Calculated properties

Crystal; System; Functional; Remark; Result
(CH3)3CNH2* → CH3C(CH2)(CH3)NH2* + H* on Ru(0001) precovered with 7.9 CO/nm²; cell cross-section 1.02 nm^2; harmonic transition-state theory on rev-vdW-DF2; "this method missed its lab check on clean surfaces' barriers; may be too fast, as any rise to the separated fragments isn't counted"; "log₁₀ of the forward rate constant k_f (s⁻¹) at 200 °C 6.9; log₁₀ of the forward rate constant k_f (s⁻¹) at 300 °C 7.9; log₁₀ of the forward rate constant k_f (s⁻¹) at 400 °C 8.6"
the reaction Mo(NH3)P(PF3)* → Mo(NH3)(PF3)* + P* on Mo/N-terminated β-Mo2N(001); -; harmonic transition-state theory on rev-vdW-DF2; this method missed its lab check on barriers; "log₁₀ of the forward rate constant k_f (s⁻¹) at 200 °C 4.6; log₁₀ of the forward rate constant k_f (s⁻¹) at 300 °C 6.1; log₁₀ of the forward rate constant k_f (s⁻¹) at 400 °C 7.1; log10(k_rev/s⁻¹) at 300 °C, per site at unit coverages 9.7"
the reaction HCOOH* + Cl* → HCOO* + HCl* on Rh(211) precovered with 5.6 Cl per nm²; 1.07 nm² cell; harmonic transition-state theory on RPBE//rev-vdW-DF2; the saddle has no imaginary mode on a rigid slab; "log₁₀(k_1/s⁻¹), forward step, per site with θ = 1 for each adsorbed reactant, T = 200 °C 5.2; log₁₀(k_1/s⁻¹), forward step, per site with θ = 1 for each adsorbed reactant, T = 300 °C 6.3; log₁₀(k_1/s⁻¹), forward step, per site with θ = 1 for each adsorbed reactant, T = 400 °C 7.1; log10(k_rev/s⁻¹) at 300 °C, per site at unit coverages 11.3"
SiClOCH(CH3)2(ads) → SiOCH(CH3)2(ads) + Cl(ads) on C54-TiSi2(131) (Si/Ti termination, a < b < c); -; harmonic transition-state theory on r2SCAN+rVV10//rev-vdW-DF2; "the same calculation in rev-vdW-DF2 missed its lab check on barriers; no saddle, and the path may rise further"; "log₁₀ of the forward rate constant k_f (s⁻¹) at 200 °C 12.0; log₁₀ of the forward rate constant k_f (s⁻¹) at 300 °C 12.1; log₁₀ of the forward rate constant k_f (s⁻¹) at 400 °C 12.2; log10(k_rev/s⁻¹) at 300 °C, per site at unit coverages 7.9"
the reaction Al(CH3)2F* → Al(CH3)2* + F* on Al-terminated NiAl(100); -; harmonic transition-state theory on optB88-vdW//rev-vdW-DF2; the same calculation in rev-vdW-DF2 missed its lab check on barriers; "log₁₀ of the forward rate constant k_f (s⁻¹) at 200 °C 8.9; log₁₀ of the forward rate constant k_f (s⁻¹) at 300 °C 9.7; log₁₀ of the forward rate constant k_f (s⁻¹) at 400 °C 10.3; log10(k_rev/s⁻¹) at 300 °C, per site at unit coverages 8.6; log10 of the fraction of gas-phase collisions with the surface that lead to reaction at 300 °C 0.0"
surface reaction ZrCl4* + AlH3* → AlH3Cl* + ZrCl3* on Al-terminated D0_23-ZrAl3(110); -; harmonic transition-state theory on RPBE//rev-vdW-DF2; -; "log₁₀(k_1/s⁻¹), forward step, per site with θ = 1 for each adsorbed reactant, T = 200 °C -0.7; log₁₀(k_1/s⁻¹), forward step, per site with θ = 1 for each adsorbed reactant, T = 300 °C 1.7; log₁₀(k_1/s⁻¹), forward step, per site with θ = 1 for each adsorbed reactant, T = 400 °C 3.4; log10(k_rev/s⁻¹) at 300 °C, per site at unit coverages 7.6"
Mo(acac)3* → Mo(CH3C(O)CC(CH3)O)(acac)2* + H* step on molybdenum (110) bearing 24.0 adsorbed B atoms per nm²; 1.75 nm² cell, acac: acetylacetonate; harmonic transition-state theory on RPBE//rev-vdW-DF2; "the search may have missed a lower arrangement of the layer; may be too fast, as any rise to the separated fragments isn't counted; the reactant is unbound in this method, so this means little"; "log₁₀ of the forward rate constant k_f (s⁻¹) at 200 °C 4.7; log₁₀ of the forward rate constant k_f (s⁻¹) at 300 °C 6.2; log₁₀ of the forward rate constant k_f (s⁻¹) at 400 °C 7.2"
reaction Co(iPr-amd)2* → Co(iPr-amd)* + iPr-amd* on Si-terminated CoSi2(111) precovered with 0.7 iPr-amd per nm²; 1.49 nm² cell, iPr-amd: N,N'-diisopropylacetamidinate; harmonic transition-state theory on optB88-vdW//rev-vdW-DF2; "the same calculation in rev-vdW-DF2 missed its lab check on clean surfaces' barriers; a lower path may have been missed; only an estimate, as no saddle converged; may be too fast, as any rise to the separated fragments isn't counted"; "log₁₀ of the forward rate constant k_f (s⁻¹) at 200 °C -5.1; log₁₀ of the forward rate constant k_f (s⁻¹) at 300 °C -1.7; log₁₀ of the forward rate constant k_f (s⁻¹) at 400 °C 0.7; decadic logarithm of the reactive sticking coefficient at 300 °C in the absence of blocking by the layer -9.5"
reaction Co(tmeda)(C2H4)* → Co(C2H4)* + tmeda* on Co(0001); tmeda: tetramethylethylenediamine; harmonic transition-state theory on optB88-vdW//rev-vdW-DF2; "the same calculation in rev-vdW-DF2 missed its lab check on barriers; the barrier may be too low, as DFT didn't follow the whole path"; "log₁₀ of the forward rate constant k_f (s⁻¹) at 200 °C 1.6; log₁₀ of the forward rate constant k_f (s⁻¹) at 300 °C 3.6; log₁₀ of the forward rate constant k_f (s⁻¹) at 400 °C 5.0; log10(k_rev/s⁻¹) at 300 °C, per site at unit coverages 3.8"
reaction Al(C2H5)3* → Al(C2H5)2* + C2H5* on Al-terminated RuAl(100) whose surface already holds 7.4 CO per nm²; cell cross-section 1.07 nm^2; harmonic transition-state theory on r2SCAN+rVV10//rev-vdW-DF2; "the same calculation in rev-vdW-DF2 missed its lab check on clean surfaces' barriers; the layer rearranges into a lower form than its reference; the barrier may be too high, as the path starts above the reactants' lowest state; the surface itself rearranges; the layer rearranges into a higher form than its reference, and a lower one may exist; an earlier saddle may be higher; may be too fast, as any rise to the separated fragments isn't counted"; "log₁₀ of the forward rate constant k_f (s⁻¹) at 200 °C 5.7; log₁₀ of the forward rate constant k_f (s⁻¹) at 300 °C 6.9; log₁₀ of the forward rate constant k_f (s⁻¹) at 400 °C 7.7"
reaction AlH3(N(CH3)3)* → AlH2(N(CH3)3)* + H* on Al/Ir-terminated IrAl(110) precovered with 6.8 Cl per nm²; cell cross-section 1.02 nm^2; harmonic transition-state theory on RPBE//rev-vdW-DF2; "it may split as it lands; the saddle has no imaginary mode on a rigid slab; may be too fast, as any rise to the separated fragments isn't counted"; "log₁₀ of the forward rate constant k_f (s⁻¹) at 200 °C 11.8; log₁₀ of the forward rate constant k_f (s⁻¹) at 300 °C 11.9; log₁₀ of the forward rate constant k_f (s⁻¹) at 400 °C 12.0"
elementary step SiH2I2* → SiHI2* + H* on the Si termination of tetragonal MoSi2(112) at 5.6 nm⁻² I precoverage; cell cross-section 1.24 nm^2; harmonic transition-state theory on rev-vdW-DF2; "this method missed its lab check on clean surfaces' barriers; the surface itself rearranges; the barrier may be far too high, as the path may not begin at the reactant's lowest pose; the layer rearranges into a higher form than its reference, and a lower one may exist; the search may have missed a lower arrangement of the layer"; "log₁₀ of the forward rate constant k_f (s⁻¹) at 200 °C -1.5; log₁₀ of the forward rate constant k_f (s⁻¹) at 300 °C 1.0; log₁₀ of the forward rate constant k_f (s⁻¹) at 400 °C 2.9"
WF6* → WF5* + F* on Si-terminated tetragonal WSi2(112) with 14.5 preadsorbed Si atoms/nm²; cell cross-section 1.24 nm^2; harmonic transition-state theory on RPBE//rev-vdW-DF2; "an adsorbed state may be short-lived; the search may have missed a lower arrangement of the layer; the saddle is mainly another motion than the bond's breaking; may be too fast, as any rise to the separated fragments isn't counted"; "log₁₀ of the forward rate constant k_f (s⁻¹) at 200 °C 8.9; log₁₀ of the forward rate constant k_f (s⁻¹) at 300 °C 9.4; log₁₀ of the forward rate constant k_f (s⁻¹) at 400 °C 9.8"
reaction Hf(MeCp)* + H* → Hf* + MeCpH* on Si-terminated HfSi(210) (axes b < c < a); MeCpH: 1-methylcyclopentadiene; harmonic transition-state theory on optB88-vdW//rev-vdW-DF2; "the same calculation in rev-vdW-DF2 missed its lab check on barriers; only an estimate, as no saddle converged"; "log₁₀(k_1/s⁻¹), forward step, per site with θ = 1 for each adsorbed reactant, T = 200 °C -16.2; log₁₀(k_1/s⁻¹), forward step, per site with θ = 1 for each adsorbed reactant, T = 300 °C -10.9; log₁₀(k_1/s⁻¹), forward step, per site with θ = 1 for each adsorbed reactant, T = 400 °C -7.3; log10(k_rev/s⁻¹) at 300 °C, per site at unit coverages 9.3"
step from cyclo[C(CH)CCCHCH(O)]* and O* (initial state) to cyclo[C(CH)CCCCH(O)]* and OH* (final state) on the Ir(100) facet; -; harmonic transition-state theory on RPBE//rev-vdW-DF2; -; "log₁₀(k_1/s⁻¹), forward step, per site with θ = 1 for each adsorbed reactant, T = 200 °C -2.9; log₁₀(k_1/s⁻¹), forward step, per site with θ = 1 for each adsorbed reactant, T = 300 °C -0.2; log₁₀(k_1/s⁻¹), forward step, per site with θ = 1 for each adsorbed reactant, T = 400 °C 1.7; log10(k_rev/s⁻¹) at 300 °C, per site at unit coverages 3.5"
the reaction Si2H6* → SiH3SiH2* + H* on Si-terminated IrSi(011) (axes b < a < c) precovered with 4.4 PF3 per nm²; 1.57 nm² cell; harmonic transition-state theory on rev-vdW-DF2; "this method missed its lab check on clean surfaces' barriers; the saddle has no imaginary mode on a rigid slab"; "log₁₀ of the forward rate constant k_f (s⁻¹) at 200 °C 9.3; log₁₀ of the forward rate constant k_f (s⁻¹) at 300 °C 9.5; log₁₀ of the forward rate constant k_f (s⁻¹) at 400 °C 9.7"
the reaction Cu(P(CH3)3)(Cp)* → Cu(Cp)* + P(CH3)3* on Al-terminated θ-CuAl2(001) precovered with 21.9 Cu per nm²; 1.83 nm² cell; harmonic transition-state theory on r2SCAN+rVV10//rev-vdW-DF2; "the same calculation in rev-vdW-DF2 missed its lab check on clean surfaces' barriers; an adsorbate's ring lies on the surface, and has nearly left its metal; it may split as it lands; the layer has a lower arrangement that the search missed; the layer is metastable; may be too fast, as any rise to the separated fragments isn't counted"; "log₁₀ of the forward rate constant k_f (s⁻¹) at 200 °C 10.7; log₁₀ of the forward rate constant k_f (s⁻¹) at 300 °C 11.0; log₁₀ of the forward rate constant k_f (s⁻¹) at 400 °C 11.2"
NiI(a) → Ni(a) + I(a) dissociation step on the Al-terminated Ni2Al3(10-11) facet; -; harmonic transition-state theory on RPBE//rev-vdW-DF2; -; "log₁₀ of the forward rate constant k_f (s⁻¹) at 200 °C 7.8; log₁₀ of the forward rate constant k_f (s⁻¹) at 300 °C 8.6; log₁₀ of the forward rate constant k_f (s⁻¹) at 400 °C 9.1; log10(k_rev/s⁻¹) at 300 °C, per site at unit coverages 10.6"
Rh(CO)2* → Rh(CO)* + CO* on the Al/Rh-terminated RhAl(110) surface with 11.9 preadsorbed Al atoms/nm²; cell cross-section 1.01 nm^2; harmonic transition-state theory on optB88-vdW//rev-vdW-DF2; "the same calculation in rev-vdW-DF2 missed its lab check on clean surfaces' barriers; the barrier may be too high, as the path starts above the reactants' lowest state"; "log₁₀ of the forward rate constant k_f (s⁻¹) at 200 °C 5.1; log₁₀ of the forward rate constant k_f (s⁻¹) at 300 °C 6.3; log₁₀ of the forward rate constant k_f (s⁻¹) at 400 °C 7.2"
SiH2Cl2* decomposition to SiH2Cl* + Cl* over Co/Si-terminated CoSi(100) with 13.7 atoms/nm² of predeposited silicon; cell cross-section 1.17 nm^2; harmonic transition-state theory on rev-vdW-DF2; this method missed its lab check on clean surfaces' barriers; "log₁₀ of the forward rate constant k_f (s⁻¹) at 200 °C 5.7; log₁₀ of the forward rate constant k_f (s⁻¹) at 300 °C 6.8; log₁₀ of the forward rate constant k_f (s⁻¹) at 400 °C 7.6; log10(k_rev/s⁻¹) at 300 °C, per site at unit coverages -2.0; log10 of the fraction of gas-phase collisions with the surface that lead to reaction at 300 °C -5.7"
reaction NiCp(NO)* → Ni(cyclo[CCHCHCHCH])(NO)* + H* on Ni/Si-terminated NiSi(111) precovered with 2.6 N(CH3)2 per nm²; cell cross-section 1.16 nm^2; harmonic transition-state theory on r2SCAN+rVV10//rev-vdW-DF2; "the same calculation in rev-vdW-DF2 missed its lab check on clean surfaces' barriers; the layer rearranges into a higher form than its reference, and a lower one may exist; an adsorbed state may be short-lived; a lower path may have been missed; may be too fast, as any rise to the separated fragments isn't counted"; "log₁₀ of the forward rate constant k_f (s⁻¹) at 200 °C -1.8; log₁₀ of the forward rate constant k_f (s⁻¹) at 300 °C 0.8; log₁₀ of the forward rate constant k_f (s⁻¹) at 400 °C 2.8"
the reaction Si2H6* → 2 SiH3* on Si-terminated Mo3Si(110) precovered with 5.9 I per nm²; 1.35 nm² cell; harmonic transition-state theory on r2SCAN+rVV10//rev-vdW-DF2; "the same calculation in rev-vdW-DF2 missed its lab check on clean surfaces' barriers; it may split as it lands; the layer rearranges into a higher form than its reference, and a lower one may exist"; "log₁₀ of the forward rate constant k_f (s⁻¹) at 200 °C -9.9; log₁₀ of the forward rate constant k_f (s⁻¹) at 300 °C -6.3; log₁₀ of the forward rate constant k_f (s⁻¹) at 400 °C -3.9"
reaction dmap* → CH3N(CH3)CH2C(CH3)O* + H* on Al/Cu-terminated η2-CuAl(001) (axes b < c < a); dmap: 1-dimethylamino-2-propoxide; harmonic transition-state theory on rev-vdW-DF2; this method missed its lab check on barriers; "log₁₀ of the forward rate constant k_f (s⁻¹) at 200 °C -2.3; log₁₀ of the forward rate constant k_f (s⁻¹) at 300 °C 0.4; log₁₀ of the forward rate constant k_f (s⁻¹) at 400 °C 2.4; log10(k_rev/s⁻¹) at 300 °C, per site at unit coverages 1.8"
SiH4* + Cl* → SiH3* + HCl* on Si-terminated NiSi2(111) with a Cl precoverage of 9.5 per nm²; cell cross-section 1.15 nm^2; harmonic transition-state theory on rev-vdW-DF2; "this method missed its lab check on clean surfaces' barriers; the surface itself rearranges; the barrier may be too high, as the path starts above the reactants' lowest state; the layer rearranges into a higher form than its reference, and a lower one may exist"; "log₁₀(k_1/s⁻¹), forward step, per site with θ = 1 for each adsorbed reactant, T = 200 °C -20.2; log₁₀(k_1/s⁻¹), forward step, per site with θ = 1 for each adsorbed reactant, T = 300 °C -14.9; log₁₀(k_1/s⁻¹), forward step, per site with θ = 1 for each adsorbed reactant, T = 400 °C -11.2"